Calculated properties

RbTbZnTe3 [Cmcm], at 300 K by r²SCAN+rVV10 → median free path of the heat carriers 15 nm, median vg (heat carriers) 1.4 km s⁻¹, median τ of heat-carrying phonons 11 ps
B2BaHfO6 [No. 167], valence-band holes by r²SCAN + spin-orbit coupling → thermopower S with 1e+18 carriers/cm³ at room temperature 666 uV/K, thermopower S with 1e+19 carriers/cm³ at room temperature 468 uV/K, thermopower S with 1e+20 carriers/cm³ at room temperature 272 uV/K, thermopower S with 1e+21 carriers/cm³ at room temperature 97 uV/K